First-principles data

β-silicon nitride, Va(N)-C(N) complex, charge +1, spin 1/2, on the N site with 3 Si at a mean 1.74 Å and the N site with 3 Si at a mean 1.74 Å, about C1 symmetry, nucleus: N with 3 Si at 1.73 to 1.74 Å, 2.89 Å from the atom with the most spin
functional: HSE06
remark: this charge is never the stable one
¹⁴N HFC principal value Aii (lowest in magnitude): 3.18 MHz
¹⁴N HFC principal value Aii (second largest in magnitude): 3.21 MHz
principal ¹⁴N hyperfine coupling constant of largest magnitude: 6.62 MHz
core polarisation term of the ¹⁴N isotropic HFCC: -0.94 MHz

disilicon dinitride oxide [Cmc21], Va(O)-Al(Si) complex, charge 0, spin 1/2, about C1 symmetry, nucleus: N with 3 Si at 1.71 to 1.74 Å, 1.71 Å from the atom with the most spin, the highest in isotropic coupling's size of 3 such
functional: HSE06
remark: this charge is never the stable one
¹⁴N HFC principal value Aii (lowest in magnitude): 19.5 MHz
¹⁴N HFC principal value Aii (second largest in magnitude): 19.8 MHz
principal ¹⁴N hyperfine coupling constant of largest magnitude: 29.8 MHz
core polarisation term of the ¹⁴N isotropic HFCC: -2.86 MHz

aluminum nitride, Va(Al), charge -1, spin 1, about Cs symmetry, nucleus: N with 3 Al at 1.87 to 1.89 Å, with the most spin, mean of 2 alike
functional: HSE06
¹⁴N HFC principal value Aii (lowest in magnitude): -3.09 MHz
¹⁴N HFC principal value Aii (second largest in magnitude): -3.34 MHz
principal ¹⁴N hyperfine coupling constant of largest magnitude: 50.3 MHz
core polarisation term of the ¹⁴N isotropic HFCC: -17.8 MHz

gallium nitride, Cu(Ga), charge -1, spin 1/2, about Cs symmetry, nucleus: N with 3 Ga at 1.92 Å and 1 Cu at 1.96 Å, 1.96 Å from the atom with the most spin
functional: HSE06
¹⁴N HFC principal value Aii (lowest in magnitude): 18.9 MHz
¹⁴N HFC principal value Aii (second largest in magnitude): 18.9 MHz
principal ¹⁴N hyperfine coupling constant of largest magnitude: 40.2 MHz
core polarisation term of the ¹⁴N isotropic HFCC: -6.51 MHz

h-boron nitride, Va(B), at the measured lattice, charge -1, spin 1, about D3h symmetry, nucleus: N with 3 B at 1.44 to 1.47 Å, 2.45 Å from the atom with the most spin, mean of 6 alike
functional: HSE06
¹⁴N HFC principal value Aii (lowest in magnitude): 4.25 MHz
¹⁴N HFC principal value Aii (second largest in magnitude): 4.25 MHz
principal ¹⁴N hyperfine coupling constant of largest magnitude: 6.89 MHz
core polarisation term of the ¹⁴N isotropic HFCC: -0.71 MHz

low quartz (silica), N(O), charge 0, spin 1/2, about C1 symmetry, nucleus: N with 2 Si at 1.70 to 1.71 Å, part of the defect and with the most spin
functional: HSE06
¹⁴N HFC principal value Aii (lowest in magnitude): -16.2 MHz
¹⁴N HFC principal value Aii (second largest in magnitude): -17.1 MHz
principal ¹⁴N hyperfine coupling constant of largest magnitude: 103 MHz
core polarisation term of the ¹⁴N isotropic HFCC: -39.0 MHz